With r2SCAN, we obtain for Cr1 Li1 Se1 [P4/nmm] a calculated VBM–CBM gap of 0.19 eV.